Computed values

When an O atom (neighbours Zn at 1.90 Å (which has 4 O), Zn at 1.92 Å (5 O), Zn at 1.96 Å (4 O); 2.74 Å from the defect) at an O vacancy holding two H (charge 0; as two H on metals; the missing O was bonded to 1 Ga and 3 Zn; nearest metals Ga at 1.6 Å, Zn at 2.1 Å, Zn at 2.2 Å, Zn at 3.0 Å and Zn at 3.5 Å) in amorphous oxide of Ga and Zn in the atomic ratio 1:5 is calculated with r2SCAN (remark: not checked against measurements; a learned potential made the glass; includes a lasting rearrangement of the glass; with the core hole its sign may differ), the ΔE_B(O 1s, initial state) with respect to the pristine-film O average is -0.82 eV and the defect-induced initial-state shift in the O 1s binding energy of the same atom is -0.66 eV. We ran optB86b-vdW on r2SCAN geometries on Ir migration by the vacancy mechanism in Mo3Si (space group Pm-3n) (on Mo's site, paired with a vacancy of Mo) (remark: not checked against measurements) and found that its E_b(solute–vacancy), with E_b > 0 for attraction is 0.84 eV. When the gas-phase dissociative electron attachment e⁻ + SbMe2(NEtMe) → SbMe2 + NEtMe⁻ is calculated with ωB97M-V//ωB97X-D3(BJ) (remark: not checked against measurements), the thermodynamic threshold energy at 0 K is 1.62 eV. We ran DD-r2SCAN on the Si_Hf-Ti_Hf associate in monoclinic hafnium(IV) oxide (space group P21/c) (most stable geometry for each charge state) (remark: the spin is unsure; not checked against measurements) and found that its (−/2−) charge transition level above the VBM is 5.35 eV, its linear pressure coefficient of ε(-1/-2) − E_VBM is 29 meV/GPa and its ∂(E_CBM − ε(-1/-2))/∂P is -21 meV/GPa. We ran RPBE on rescaled PBEsol geometries on a free-standing 1.8 nm thick (111) film of Ni (space group Fm-3m) (9 atomic layers) (remark: not checked against measurements) and found that its E − E_bulk per atom at 0 K is 0.127 eV/atom and its energy relative to bulk, normalised to the nominal surface area (T = 0 K) is 1.68 J m⁻². When Mo substituting for Al at the Σ5 (310)[001] symmetric tilt grain boundary in L12 Al3Sc (1.89 solute atoms per nm²) is calculated with r2SCAN + Landauer transport (remark: this method missed its lab check on pure metals' clean boundaries; may not be converged), the Δγ_GB (specific resistance change from the clean GB) is -0.020 fΩ m², the specific resistance (resistance × area) is 1.77 fΩ m², the mean probability of electron backscattering at the interface is 50.7 % and the Landauer conductance divided by cross-sectional area is 0.2855 ×10¹⁵ S/m². When the point defect Pt_Ga in luzonite Ga0.75Al0.25As (space group P-43m) (alloy with an ordered atomic arrangement) is calculated with DD-RSH-CAM, the maximum stable charge state is 1 e and the lowest stable net charge is -2 e. We ran rev-vdW-DF2 on the band of the skeletal bend at CH bonded to two C and two Mo (mixed with the skeletal bend at C bonded to two C, Mo and N; the higher in wavenumber of 2 such; one mode per cell) at the reacting site after the step aniline → NHPh* + H* (aniline dissociates at a bond to H) on clean (110) surface of molybdenum (in-plane cell area of 1.1 nm²) (remark: not checked against measurements; the product may have lower forms) and found that its per-cell infrared absorption intensity for light polarized normal to the surface is 0.8 km/mol. When the band of the bend of SiH bonded to Ge and two Si (2 modes per cell) beside the reacting site before the step SiH3CH3(g) → SiH2CH3* + H* (at two bonded surface atoms (bare Ge and bare Ge)) on H-terminated Si(110) (apart from the reaction site) (in-plane cell area of 1.3 nm²) is calculated with rev-vdW-DF2, the harmonic band position averaged over modes with intensities as weights is 595 cm-1. We ran optB86b-vdW on r2SCAN geometries on iron diffusion by exchange with a vacancy in pentatitanium trisilicide (Ti5Si3) (space group P63/mcm) (substitutional on the Ti site, paired with V_Ti) and found that its Fe magnetic moment in the lowest-energy configuration is 1.06 Bohr magnetons. We ran ωB97M-V//ωB97X-D3(BJ) on the gas-phase ligand exchange GeCl4 + In(CH3)3 → GeCl3CH3 + In(CH3)2Cl (remark: not checked against measurements) and found that its enthalpy of the singlet transition state relative to the separated reactants at 298 K is 63.4 kJ/mol. We ran ωB97M-V/SMD//B3LYP-D4 on the aqueous cleavage of the Si-N bond of Si(OSi(OH)3)(OH)2-NHSiH3 (a cluster model of nitride with silica on it) by two HF (3 further explicit waters, etchant at 1 mol/L, its parts already together, associative path) (remark: this method missed its lab check) and found that its relative electronic energy of the pre-reactive complex (separated reactants set to zero) is -58.3 kJ/mol, its electronic energy of the first transition structure (Si–F formation accompanied by H transfer) measured from the reactants at infinite separation is -48.1 kJ/mol, its ΔE_elec of the intermediate (adduct) vs. separated reactants is -99.2 kJ/mol, its electronic energy of the second saddle point (Si-N breaking) relative to the separated-reactant asymptote is -89.0 kJ/mol and its E_elec(PC) rel. to isolated reactants is -135.0 kJ/mol. When an O atom (bonded to 3 Ga; 4.00 Å from the defect) at an O vacancy with one H 3.9 Å away (charge +1; as H on metal; the missing O was bonded to 3 Ga; the metals nearest to the vacant site are Ga at 1.8 Å, Ga at 2.1 Å, Ga at 2.4 Å, Ga at 2.9 Å and Ga at 3.2 Å) in amorphous Ga-Zn oxide (Ga:Zn = 5:1) is calculated with HSE06 on r2SCAN geometries (remark: such values missed their lab check; a learned potential made the glass), the ¹⁷O C_Q is -4.82 MHz. When argon diffusing interstitially in zirconium(III) nitride (ZrN) (space group Fm-3m) (Ar replacing N at rest, the N atom kicked out, gas reference Ar at 1 bar, dilute, no compounds formed) is calculated with PBEsol + harmonic transition-state theory on rescaled r2SCAN geometries and vibrations (remark: not checked against measurements; the small cell strains the interstitial, raising its energy; the small cell strains the saddle, raising its energy; one saddle of the network is mostly a move of host atoms, with an assumed prefactor), the log10 permeability in atoms/(m·s) at 100 °C is -171.1, the log10 permeability in atoms/(m·s) at 400 °C is -88.0 and the log10 permeability in atoms/(m·s) at 800 °C is -49.5. When the Cd_Ga-Zn_Ga associate in wurtzite gallium mononitride (space group P63mc) (N↑ − N↓ equivalent to 1 μB at q = -1 and 0 μB at q = -2, higher-lying local minimum at q = -2) is calculated with HISS (remark: the pair isn't bound at some charges; such values missed their lab check), the emission FWHM at 0 K for electron capture in charge state -1 is 0.42 eV and the PL FWHM (0 K, hole capture, initial charge -2) is 0.36 eV. We ran HSE06 on r2SCAN geometries on an O atom (neighbours Zn at 1.89 Å (which has 3 O), Zn at 1.95 Å (5 O), Zn at 1.98 Å (5 O); 3.06 Å from the defect) at interstitial H (charge -1; as H on metal; nearest metals Zn at 1.6 Å, Zn at 1.6 Å, Ga at 3.0 Å, Zn at 3.5 Å and Zn at 3.6 Å) in amorphous oxide of Ga and Zn in the atomic ratio 1:2 (remark: such values missed their lab check; a learned potential made the glass; usually not the lowest form at this charge; includes a lasting rearrangement of the glass) and found that its ¹⁷O C_Q is 3.11 MHz and its electric-field-gradient (EFG) asymmetry η is 0.42. We ran r2SCAN on the point defect Co_Ta in tritantalum pentanitride (Ta3N5) (space group Cmcm) (Wyckoff position 4c, coordinated by 6 N at an average distance of 2.08 Å) and found that its Bader charge on Co for defect charge state q = +3 is 1.23 e, its Bader charge on Co for defect charge state q = +2 is 1.15 e and its Bader charge on Co for defect charge state q = -3 is 1.28 e. We ran r2SCAN molecular dynamics on a recoiling S atom in moly disulfide (MoS2) (2H phase, one run with a 15.7 eV PKA bonded to 3 Mo atoms, 150-atom cell at 0 K, r2SCAN+rVV10 lattice constants, PKA launched ~3° off [10-10] and 65° from the vector to a bonded neighbour, aimed 1.4 Å wide of the Mo atom 3.7 Å in front) and found that its displacement of the primary knock-on atom from its lattice site at 442.45 fs is 3.79 Å. We ran r2SCAN on the point defect As_i in ordered Mg0.125Zn0.875Se (space group F-43m) (alloy with an ordered atomic arrangement) (remark: the guest may have taken a host atom's site) and found that its shortest As–Se separation, defect charge +3 is 2.41 Å. When C_O in the TiN(111)–m-HfO2(001)–TiN(111) capacitor stack (N = 6.3×10¹³ cm⁻², 1.4 Å from the electrode's outermost plane at interface 1, site with 2 Hf and 1 Ti bonds) is calculated with LAK (remark: one site in one model; the defect moves or rebonds away from this site; only its sign was checked against measurements), the change in n-type Schottky barrier height, ΔSBH_n (positive with rising EWF) is -0.04 eV. When beryllium (Be) (space group P63/mmc) ([2-1-10] tensile deformation with full transverse and shear relaxation) is calculated with PBEsol, the σ_true (tension, ε = 13.2%) is 21.3 GPa and the σ_true (tension, ε = 15%) is 20.8 GPa. We ran binary-encounter-Bethe (BEB) theory on G0W0 levels//ωB97X-D3(BJ) on gaseous CF2Br2 (name: dibromodifluoromethane) (remark: not checked against measurements) and found that its electron energy E_max at peak ionization cross section is 78 eV. We ran RPBE//rev-vdW-DF2 on Ti(N(CH3)2)2Cl2 adsorbed on Si/Ti-terminated C54-TiSi2(131) (axes a < b < c) (remark: the same calculation in rev-vdW-DF2 missed its lab check) and found that its E_ads (negative if bound) is -0.91 eV and its formation energy E_f with respect to solid titanium and gaseous CH4, NH3, HCl and H2 is 0.13 eV. We ran transition-state theory with Eckart tunneling on PW6B95-D3(BJ)//ωB97X-D3(BJ) on the gas-phase protolysis Cu(iPr-amd) + HN(CH3)2 → Cu(N(CH3)2) + HiPr-amd (HiPr-amd: N,N'-diisopropylacetamidine, iPr-amd: N,N'-diisopropylacetamidinate) (remark: the same calculation in ωB97M-V missed its lab check on rates; in ωB97M-V at 300 °C it's limited by the products' separation, so only an upper bound; overstated, as the saddle lies below the reactants; the pair may be trapped as a complex) and found that its decadic logarithm of the reaction rate constant in cm³ per molecule per second at 100 °C in the high-pressure limit is -19.7, its decadic logarithm of the reaction rate constant in cm³ per molecule per second at 200 °C in the high-pressure limit is -17.3, its decadic logarithm of the reaction rate constant in cm³ per molecule per second at 300 °C in the high-pressure limit is -15.7 and its decadic logarithm of the reaction rate constant in cm³ per molecule per second at 400 °C in the high-pressure limit is -14.5. We ran PBEsol on diffusive transport of ruthenium along the Σ3[1-10](111) symmetric tilt GB in copper (fcc) (remark: the same calculation in r2SCAN missed its lab check) and found that its vacancy-mediated migration barrier of substitutional Ru on Cu sites along [1-10], as an Ru–vacancy pair is 1.23 eV and its vacancy-mediated migration barrier of substitutional Ru on Cu sites along [11-2], as an Ru–vacancy pair is 1.23 eV. We ran RPBE//rev-vdW-DF2 on the reaction Ir(EtCp)(cod)* + O* → Ir(cyclo[CCH2CH2CHCHCH2CH2CH])(EtCp)* + OH* on Ir(211) precovered with 7.7 O per nm² (1.82 nm² cell, cod: 1,5-cyclooctadiene) (remark: the clean surface was searched harder than the layer; it binds differently on the clean surface; the clean surface's cell may differ in width) and found that its ΔΔE_TS (covered − clean, each vs. gas phase) is 2.11 eV. We ran B3LYP-D4/C-PCM on the third transition state in the aqueous cleavage of the Ga-P bond of Ga(OH)2(H2O)-PH2 (a cluster model of GaP) by HF (no further explicit waters, etchant at 1 mol/L, a path on which the metal first binds the new group; at this point: Ga-P breaks) and found that its interatomic distance r(Ga-P) for the bond to the departing group is 3.748 Å and its imaginary frequency magnitude is 41 cm-1. We ran ωB97M-V/SMD//B3LYP-D4 on H3O⁺-assisted hydrolysis of Zr(OH)F2–OZr(OH)3 (a cluster mimicking ZrO2) at the Zr–O bond in water (reactants plus 3 explicit H2O, etchant conc. 1 M, hydrolysis route) (remark: this method missed its lab check; includes the metal's uptake of water; the metal may hold too few waters; forms with a further bridge, which can be much lower, were left out) and found that its G(reactant complex) − G(separated reactants) at 25 °C is -123.3 kJ/mol, its relative Gibbs free energy of the Zr–O cleavage TS at 25 °C (separated reactants = 0) is -66.1 kJ/mol and its G_rel of the product complex (25 °C, reference: infinitely separated reactants) is -87.5 kJ/mol. When an O vacancy with added 2 H near the interface of SiO2 on Si0.75Ge0.25(001) strained to Si (0.3 Å deep in Si0.75Ge0.25, measured from interface 1) is calculated with HISS (remark: one site in one model; not checked against measurements), the passivation energy referenced to molecular H2 (negative = exothermic, E_F at mid-gap of Si0.75Ge0.25) is -0.62 eV. We ran TASK on a near-interfacial O_i defect in the SiO2-on-4H-SiC(11-20) structure (in a-SiO2, 1.7 Å from interface 1, nearest neighbours 1 O + 1 Si (q = 0) and 2 Si (q = -2)) (remark: one site in one model; shallow levels aren't counted; its rebonding leaves an atom further out short of a bond; its depth differs with its charge) and found that its stable charge state q at E_F = E_V (4H-SiC) is -1 e and its stable defect charge in the n-type limit (E_F = E_CBM) of 4H-SiC is -2 e. We ran r2SCAN on a free-standing 1.01 nm diameter [100] nanowire of TiAl (space group P4/mmm) (indices of the four-atom cell, 20 atoms per repeat, as Al10Ti10) (remark: this method missed its lab check on elements' work functions; magnetic here, unlike the bulk, perhaps spuriously) and found that its WF is 3.57 eV. We ran HSE06 on r2SCAN geometries on a Zn atom (bonded to 4 O; 2.45 Å from the defect) at interstitial H (charge +1; as a hydroxyl; nearest metals In at 2.4 Å, Zn at 2.4 Å, Zn at 2.5 Å, Zn at 2.6 Å and Zn at 2.7 Å) in a-InGaZnO (In:Ga:Zn = 2:1:3) (remark: such values missed their lab check; a learned potential made the glass; the sign means little, as η is near 1) and found that its zinc-67 quadrupolar coupling C_Q is 15.7 MHz.